DFT results

| compound | space group | functional | energy of mixing ΔE$_{mix}$ (reference states: Fr$_{2}$MgS$_{2}$ and Fr$_{2}$MgSe$_{2}$, both in space group Ibam) [meV/atom] |
|---|---|---|---|
| Fr2MgSeS | Ima2 | HSE06 | 2.792 |